1. Zr [P63/mmc], dissolved Pd: optB86b-vdW on r²SCAN geometries (remark: the same calculation in r2SCAN missed its lab check on differences between solutes) equilibrium activation energy of diffusion by vacancies, from its most stable site 2.88 eV
2. cubic molybdenum [Im3̄m], Cd in solid solution: DFT-r2SCAN (remark: this method missed its lab check on differences between solutes) equilibrium activation energy of diffusion by vacancies, from its most stable site 4.04 eV
3. cubic tantalum metal [Im3̄m], Ca in solid solution: RPBE on r²SCAN geometries (remark: the same calculation in r2SCAN missed its lab check on differences between solutes; may not be converged with the cell's size; this route is in doubt) equilibrium activation energy of diffusion by vacancies, from its most stable site 2.87 eV
4. cubic metallic rhodium [Fm3̄m], Cd in solid solution: optB86b-vdW on r²SCAN geometries (remark: the same calculation in r2SCAN missed its lab check on differences between solutes) equilibrium activation energy of diffusion by vacancies, from its most stable site 3.64 eV